Computed values

Task: estimate the r2SCAN meta-GGA result for MoNiP2 (P6_3/mmc, #194).
Answer: plasma frequency 3.40 eV, v_F,rms 4.78 ×10⁵ m/s, product of electrical resistivity ρ and carrier mean free path λ 20.8 ×10⁻¹⁶ Ω m², minimum plasma frequency 3.34 eV, largest intraband plasma frequency 3.51 eV and resistivity–mean free path product along the best axis 20.1 ×10⁻¹⁶ Ω m²